DFT results

crystal, symmetry, case, method, result
orthorhombic MgGa2GeN4, Pmm2, -, DFT (r2SCAN), incompressibility 171 GPa
hexagonal LaTlSeTe, P-6m2, -1.6% biaxial strain parallel to (0001), PET-MAD-S 1.6 (machine-learned potential), volume per atom 34.8 Å³ per atom
orthorhombic InGa6As5Bi2, Imm2, -, DFT (r2SCAN), ρ 6.051 g/cc; mean distance to the closest neighbouring atom 2.541 angstrom; unit-cell edge length a 4.160 angstrom; b lattice parameter 4.191 angstrom; c-axis length 41.74 angstrom; average nearest-neighbor distance at the 4-coordinate Bi site 2.723 angstrom
cubic HfAuCuIn, F-43m, -, DFT-PBEsol, Poisson's ratio (Hill) 0.383; longitudinal acoustic velocity (polycrystalline average) 3.813 km/s; transverse acoustic velocity vT in polycrystalline form 1.658 km/s; Debye characteristic temperature from elastic data 215.5 K